Calculated properties

Calculations on the band of the C-C stretch of CH bonded to two C and Hf (the lower in wavenumber of 2 such; one mode per cell) at the reacting site before the step O-H* + O-Hf(C5H5)(NMe2)2* → (O)2Hf(C5H5)(NMe2)* + HNMe2 (earlier: HfCp(NMe2)3 binds at O-H and loses NMe2 as HNMe2) on amorphous SiO2 with a surface OH density of 4.1 nm⁻² (lateral cell size 1.5 nm²) with GGA-PBEsol (remark: not checked against measurements; one small patch, and a learned potential made the glass; rough, from few k-points) yield a sum of the two in-plane components of the infrared intensity per cell of 0.1 km/mol.